Calculated properties

Q: What does r²SCAN give for an O atom (bonded to 2 In and 2 Zn; 3.15 Å from the defect) at an O vacancy holding two H (charge +2; as one H on metal and a hydroxyl; the missing O was bonded to 1 In, 1 Ga and 1 Zn; nearest metals Zn at 1.9 Å, Ga at 2.0 Å, In at 2.5 Å, Ga at 2.7 Å and Ga at 3.1 Å) in a-InGaZnO4 (remark: such values missed their lab check; a learned potential made the glass)?
A: The ¹⁷O quadrupole coupling C_Q (eQV_zz/h) is 1.71 MHz and the η_Q is 0.76.

Task: estimate the r²SCAN result for an O atom (bonded to 3 In; 3.70 Å from the defect) at interstitial H (charge -1; as H on metal; nearest metals In at 1.8 Å, In at 2.0 Å, Ga at 2.4 Å, In at 2.9 Å and In at 3.5 Å) in amorphous ternary oxide containing indium and gallium in a mole ratio of 3 to 1 (remark: such values missed their lab check; a learned potential made the glass; usually not the lowest form at this charge; includes a lasting rearrangement of the glass).
Answer: ¹⁷O quadrupole coupling C_Q (eQV_zz/h) 6.07 MHz and η_Q 0.08

Q: What does r²SCAN give for an O atom (bonded to 2 In and 1 Ga; 2.47 Å from the defect) at an O vacancy (charge 0; the missing O was bonded to 1 In and 2 Ga; nearest metals Ga at 1.6 Å, Ga at 1.6 Å, In at 2.1 Å, Zn at 3.2 Å and In at 3.2 Å) in amorphous In-Ga-Zn oxide (In:Ga:Zn = 2:1:1) (remark: such values missed their lab check; a learned potential made the glass)?
A: The ¹⁷O quadrupole coupling C_Q (eQV_zz/h) is 5.20 MHz and the η_Q is 0.67.

Task: estimate the HSE06 on r²SCAN geometries result for an O atom (neighbours Ga at 1.88 Å (which has 5 O), Ga at 2.06 Å (5 O), Zn at 2.16 Å (5 O), In at 2.16 Å (5 O); 3.84 Å from the defect) at interstitial H (charge -1; as H on metal; nearest metals In at 1.8 Å, In at 2.2 Å, Ga at 2.9 Å, In at 3.0 Å and Zn at 3.7 Å) in amorphous In-Ga-Zn oxide (In:Ga:Zn = 3:1:1) (remark: such values missed their lab check; a learned potential made the glass; usually not the lowest form at this charge; includes a lasting rearrangement of the glass).
Answer: ¹⁷O quadrupole coupling C_Q (eQV_zz/h) 2.67 MHz and η_Q 0.85

Task: estimate the HSE06 on r²SCAN geometries result for an O atom (bonded to 4 In; 3.07 Å from the defect) at interstitial H (charge -1; as H on metal; nearest metals In at 1.8 Å, In at 2.0 Å, In at 2.8 Å, In at 3.2 Å and In at 3.3 Å) in a-In2O3 (remark: such values missed their lab check; a learned potential made the glass; usually not the lowest form at this charge).
Answer: ¹⁷O quadrupole coupling C_Q (eQV_zz/h) 3.26 MHz

Task: estimate the r²SCAN with semicore states result for an O atom (bonded to 1 In and 2 Ga at 1.84 to 2.18 Å) in amorphous In-Ga oxide (In:Ga = 1:1) (defect-free, quenched sample 1) (remark: such values missed their lab check; a learned potential made the glass).
Answer: ¹⁷O quadrupole coupling C_Q (eQV_zz/h) 5.47 MHz

Task: estimate the r²SCAN result for an O atom (bonded to 1 In and 2 Zn; to 2 In and 2 Zn without the defect; 2.53 Å from the defect) at interstitial H (charge -1; as H on metal; nearest metals Zn at 1.7 Å, Zn at 1.8 Å, In at 2.1 Å, Zn at 3.1 Å and Zn at 3.7 Å) in amorphous ternary oxide containing indium and zinc in a mole ratio of 1 to 2 (remark: such values missed their lab check; a learned potential made the glass; usually not the lowest form at this charge).
Answer: ¹⁷O quadrupole coupling C_Q (eQV_zz/h) 4.23 MHz and η_Q 0.17

Q: What does LAK on r²SCAN geometries give for an O atom (bonded to 1 In, 1 Ga and 2 Zn; 3.96 Å from the defect) at an O vacancy (charge +2; the missing O was bonded to 1 In, 1 Ga and 2 Zn; nearest metals Zn at 1.7 Å, In at 2.3 Å, Ga at 2.5 Å, Zn at 3.1 Å and Zn at 3.3 Å) in amorphous In-Ga-Zn oxide (In:Ga:Zn = 1:1:2) (remark: such values missed their lab check; a learned potential made the glass; includes a lasting rearrangement of the glass)?
A: The ¹⁷O quadrupole coupling C_Q (eQV_zz/h) is 2.48 MHz.